Calculated properties

ordered Al$_{0.2}$Ga$_{0.8}$N (#87) by RPA@r2SCAN → formation energy -0.40 eV per atom
Cu2ZnGeTe4 (I-4), +1% biaxial strain in the (110) plane by PET-OMat-S (machine-learned potential) (remark: without LO-TO splitting) → highest zone-center phonon frequency 200 cm⁻¹
Al$_3$W$_8$C (#89) by HSE → density of states within about 0.4 eV of the Fermi level 0.426 states/eV per atom, shear modulus (Hill average) 124.9 GPa, Young's modulus (Hill average) 324.1 GPa, highest zone-centre vibration of the computed cell 584.7 cm⁻¹, Poisson's ratio (Hill average) 0.297, longitudinal speed of sound in a polycrystal 5.341 km/s
Hf$_3$Ba$_4$O$_{10}$ (#139), +1.5% shear strain between [100] and [001] by GGA-PBEsol → calculated smallest direct gap 3.591 eV
Nb$_2$Ge (#129) by HSE12s → calculated band gap 0.00 eV [expt.: Nb2Ge (phase not stated): band gap = 0 eV (a metal, no gap)]
In$_4$V$_2$Hf (#139) by LAK → calculated band gap 0.00 eV
Pb$_2$SnO$_6$ (#12) by GGA-PBEsol → formation energy -1.12 eV per atom
rock-salt ScS (#225), +3.6% uniaxial strain along [110], other dimensions held by r²SCAN → density of states within about 0.2 eV of the Fermi level 0.538 states/eV per atom, mean Fermi velocity 7.057 10⁵ m/s, energy relative to the unstrained cell 12.55 meV/atom, uniaxial stress, positive in tension 5.985 GPa
Al4NPAs2 (I-4) by GGA-PBEsol (remark: doubtful) → hole mass (harmonic mean over directions) 1.018 m_e
Au$_2$VZr$_5$ (#115) by PET-OMat-S (machine-learned potential) (remark: not the ground state) → volume 20.1 Å³ per atom
Sn$_4$CoMnCr$_6$ (#107) by GGA-PBEsol (remark: doubtful) → volume 13.9 Å³ per atom
NbTi$_5$C$_2$N$_4$ (#38) by r²SCAN → formation energy -1.07 eV per atom